Calculated properties

rhombohedral Zr8C3ON4 [R-3m, #166] / r2SCAN meta-GGA / worst-axis ρ0λ 14.8 ×10⁻¹⁶ Ω m²
rhombohedral Y3CoNi8 [R-3m, #166] / r2SCAN meta-GGA / worst-axis ρ0λ 22.5 ×10⁻¹⁶ Ω m² / transport spin polarisation 28 %